Within r2SCAN+D3(BJ), SeO3 in P2_1/c is found to have a mean distance from the Se site to its 2 nearest neighbours of 1.583 Å. Within DFT-PBEsol, ordered In0.5Al0.25Ga0.25Se in C2 is found to have a mean distance from the Se site to its 2 nearest neighbours of 2.418 Å.